First-principles data

At the r2SCAN ΔSCF level, a vacancy on the O sublattice (V(O)) in beta-gallia (C2/m) (charge +2, on the Ga site with 4 O at 1.84 to 1.87 Å and the O site with 4 Ga at 1.87 to 2.08 Å, atom: Ga with 5 O at 1.85 to 2.04 Å, 2.2 Å from the defect) (remark: such values missed their lab check, which had only other elements) shows a Ga 2p BE shift referenced to the same crystallographic site in the pristine host of 1.00 eV, a Ga 2p BE shift referenced to the mean over Ga sites in the pristine host of 0.96 eV, an initial-state Ga 2p binding-energy shift with respect to the corresponding site in the pristine crystal of 1.04 eV and a final-state contribution to the Ga 2p core-level shift relative to the same site in the perfect crystal of -0.04 eV.

At the HSE06 ΔSCF on r2SCAN geometries level, a Ga atom (neighbours O at 1.94, 1.95, 2.00 and 2.00 Å; H at 1.69 Å; nearest metal Zn at 2.91 Å; 1.69 Å from the defect) at an O vacancy holding two H (charge +2; as one H on metal and a hydroxyl; the missing O was bonded to 2 Ga and 1 Zn; nearest metals Ga at 1.9 Å, Ga at 1.9 Å, Zn at 2.6 Å, In at 3.6 Å and Ga at 3.8 Å) in amorphous InGaZnO₄ with a low mass density of 5.24 g cm⁻³ (remark: not checked against measurements; a learned potential made the glass; without the cell's charged background, about 0.2 eV higher per unit of positive charge) shows a Ga 2p binding energy relative to the average for gallium in the defect-free film of 0.42 eV.